When CoCl2 (R-3m) is measured, the ordered moment is 3.1 μB (rhombohedral, for Co, neutron diffraction).
Q: What does HSE06 give for CdCl2-type CoCl2 in R-3m, rhombohedral?
A: The maximum site-projected spin moment is 2.676 Bohr magnetons.

Q: What does optPBE-vdW give for ordered Mg0.5Zn0.5Te in Pm, monoclinic?
A: The m_h* (harmonic average over directions) is 0.345 m_e.

Task: estimate the PBEsol result for Rb3ClBr2 in P-3m1, trigonal.
Answer: static dielectric constant ε_0 5.4

Q: What does MACE-MPA-0 (machine-learned potential) give for CsCd4Bi3 in P4/mmm?
A: The heat of formation is -0.13 eV atom⁻¹.

Task: estimate the HSE06 result for ordered Zr0.75Ti0.25Sb in P-6m2, hexagonal (P-6m2 configuration, 0% heteroatomic pairs) (remark: doubtful: it includes the strain energy of another functional's geometry).
Answer: heat of formation -0.72 eV atom⁻¹

Task: estimate the PET-OMAD-S (machine-learned potential) result for Cu2HgSnS4 in I-42m (-1.5% uniaxial strain along [100]).
Answer: total energy per atom referenced to zero strain 0.480 meV atom⁻¹ and σ_uniaxial (tensile > 0) -0.484 GPa

Task: estimate the HSE06 result for HgRhF6 in R-3.
Answer: average volume per atom 15.1 Å^3/atom

Task: estimate the PBEsol result for HfTaNbWC4 in Cm (-1.5% uniaxial strain along [001]).
Answer: DOS near E_F (about ±0.2 eV) 0.308 states/eV per atom, total energy per atom referenced to zero strain 3.961 meV atom⁻¹ and σ_uniaxial (tensile > 0) -7.677 GPa

As measured, GaN (cubic) has a band gap of 3.28 eV (direct, extrapolated to 0 K).
Q: What does HSE06 give for GaN in Fmm2, orthorhombic?
A: The computed bandgap is 1.91 eV.

Q: What does PBEsol give for Cd5ZnSe3Te3 in P3m1, trigonal?
A: The computed direct band gap is 0.205 eV.

Task: estimate the r2SCAN result for W2NiAl3 in R-3m, rhombohedral.
Answer: heat of formation -0.30 eV atom⁻¹

Q: What does MACE-MPA-0 (machine-learned potential) give for In2SbAl2P5 in I-4m2?
A: The elastic stiffness c11 is 112.1 GPa, the elastic stiffness c12 is 37.39 GPa, the elastic stiffness c13 is 58.49 GPa, the elastic stiffness c33 is 95.29 GPa and the elastic stiffness c44 is -75.06 GPa.

Task: estimate the PET-MAD-S 1.6 (machine-learned potential) result for Ga4Al3As7 in R3.
Answer: elastic-constant Debye temperature T_D 344.9 K

Q: What does PBEsol give for Ta2Co3NiSi4 in P-4m2, tetragonal?
A: The lowest optical-branch frequency at the BZ center (negative for an imaginary mode) is 84.60 cm⁻¹.

Task: estimate the r2SCAN+SOC result for A15 V3Sn (biaxially strained by -1.5% in the (111) plane) (remark: doubtful: the average over energy may be far from the value at the Fermi level itself, and can even change the other way).
Answer: DOS near E_F (about ±0.2 eV) 1.350 states/eV per atom

Task: estimate the PBEsol result for Pt3AgRh4 in P2/m, monoclinic.
Answer: heat of formation 0.04 eV atom⁻¹

Q: What does rev-vdW-DF2 give for Sc2Si4O11 in P-1, triclinic (+1.6% [100] uniaxial strain, lateral dimensions fixed)?
A: The effective mass of electrons is 1.06 m_e.

Task: estimate the DSH result for LiSc2NbO6 in P2_1/c, monoclinic.
Answer: computed direct band gap 6.389 eV

Task: estimate the SevenNet-0 (machine-learned potential) result for CaSn2Te3 in P-3m1, trigonal.
Answer: heat of formation -0.74 eV atom⁻¹

Task: estimate the r2SCAN result for Zr2CoNiSb2 in P-4m2 (on the lattice of Zr2CoNiBi2).
Answer: elastic stiffness c33 207.7 GPa, elastic stiffness c44 55.60 GPa, ν_VRH 0.249, aggregate compressional wave velocity V_P 5.019 km s⁻¹, polycrystalline transverse sound velocity 2.899 km s⁻¹ and elastic-constant Debye temperature T_D 353.2 K

Q: What does HSE06 give for InGa4AlP6 in Pmm2, orthorhombic (uniaxially strained by +3% along [001])?
A: The effective mass of electrons is 0.40 m_e.

Task: estimate the MVS result for Ge3S2Te4 in P3m1, trigonal.
Answer: DOS near E_F (about ±0.2 eV) 0.475 states/eV per atom

Q: What does PBEsol give for AuCuZn2 in Pmmn, orthorhombic (biaxially strained by -2.4% in the (001) plane) (remark: without LO-TO splitting)?
A: The ω_max(Γ) is 222 cm⁻¹.

Q: What does HLE16 give for LiNbO3-type MgTiO3 in R3c, rhombohedral (biaxially strained by -1% in the (0001) plane)?
A: The m_h* (harmonic average over directions) is 2.327 m_e.